First-principles data

r2SCAN meta-GGA gives a rubidium-on-potassium substitution (12-fold site) in tetragonal K<sub>3</sub>CrO<sub>8</sub> in I-42m (1 out of 6) a substitution energy of 0.11 eV.

PET-OMat-S (machine-learned potential) predicts that HfTaSi2C4 in P3m1 has an elastic constant C44 of 31.37 GPa, a Poisson's ratio (Hill average) of 0.335, a longitudinal speed of sound in a polycrystal of 5.958 km/s, a transverse speed of sound in a polycrystal of 2.966 km/s and an elastic Debye temperature of 423.5 K.

r2SCAN+rVV10 predicts that hexagonal Y3Rh2NiIn3 in P-62m, no. 189 has a computed band gap of 0.00 eV.

r2SCAN meta-GGA gives a P_{Ga}× center (next to 3 As and 1 P) in trigonal Ga3PAsSb in P3m1, no. 156 (vs. pure elements, 36 atoms/cell) a defect formation energy of 2.72 eV.